Simulation summary

Q: What does DFT (PBE) give for a thin film exposing the (0001) face of germanium dioxide (≈10 Å thick, O → Se substitution at the outermost O sites)?
A: The ionization potential is 5.40 eV.

Q: What does PET-OMAD-S (machine-learned potential) give for the point defect Al_As⁰ in AlGa3As4 (I222) ((100) biaxial strain ε = +0.5%, 32-atom cell, relative to the pure elements)?
A: The E_form is 2.54 eV.